| Compound | Symmetry | Case | Functional | Remark | Defect formation energy relative to the lowest-energy B site at the Ti-rich limit where a native defect becomes spontaneous [eV] | Defect formation energy relative to the lowest-energy B site at the Si-rich limit where a native defect becomes spontaneous [eV] | ΔEf relative to the most stable B site (midpoint chemical potentials) [eV] |
|---|---|---|---|---|---|---|---|
| titanium disilicide (TiSi2) | Cmcm | B_i | RPBE | not checked against measurements | 2.32 | 1.23 | 1.78 |